DFT results

Task: estimate the r²SCAN result for an O atom (bonded to 2 Ga and 1 Zn; 3.26 Å from the defect) at an O vacancy holding two H (charge +2; as one H on metal and a hydroxyl; the missing O was bonded to 2 Ga and 1 Zn; nearest metals Ga at 1.8 Å, Zn at 2.2 Å, Ga at 2.9 Å, Zn at 3.1 Å and Ga at 3.2 Å) in amorphous oxide of Ga and Zn in the atomic ratio 1:1 (remark: such values missed their lab check; a learned potential made the glass).
Answer: ¹⁷O quadrupole coupling constant (C_Q) 4.92 MHz and asymmetry η_Q of the quadrupole coupling tensor 0.44

Q: What does PBE0-D3(BJ) on r²SCAN+rVV10 geometries give for one H2 molecule in amorphous-phase Zr2Al2O7 (lowest-energy interstitial site of one cell, centre 2.26 Å from the nearest pristine host atom, shortest contact with the host H···O 2.01 Å) (remark: not checked against measurements; a learned potential made the glass; for the intact gas, which may also react with the glass)?
A: The E_sol (vs. free gas, < 0 if bound) is 0.05 eV.

Task: estimate the PBEsol ΔSCF on r²SCAN+rVV10 geometries result for a surface N atom (bonded to 5 Ti, and to C of the adsorbate; 0.1 Å below the adsorbate-free surface's top heavy atom) beside intact adsorbed CF on bare, unpassivated (100) TiN (surface coverage 0.86 nm⁻²) (remark: its lab check passed, but had no case like this; at best metastable, as a reacted form is lower).
Answer: binding energy of the N 1s photoemission line (zero at the Fermi level, calibrated using one measured line) 398.18 eV and N 1s chemical shift referenced to the substrate's own N 1s line 0.75 eV

Task: estimate the r²SCAN + Kubo-Greenwood on PBEsol geometries result for random substitution of nickel by copper in NiAl [Pm-3m, cubic] (25.0 defects per 100 lattice sites, i.e. 50% of the Ni sublattice, static lattice, directionally averaged).
Answer: residual resistivity ρ_0 7.6 micro-ohm cm and concentration-normalised residual resistivity of the defects 0.30 μΩ cm per % of sites